Calculated properties

According to MS2, the (110) surface of TaNbWC3 in I4mm (8.8 Å film) has a density of states within about 0.2 eV of the Fermi level of 0.461 states/eV per atom.